Crystal  Symmetry  Case  Functional  Remark  Mean radius of the first coordination shell around the cobalt site [Å]
ordered TaCoSi0.5Ge0.5  Pm, No. 6  on the lattice of Ta2Pt2SiGe  r²SCAN  doubtful: the result may have an error that comes from the set-up or the analysis  2.777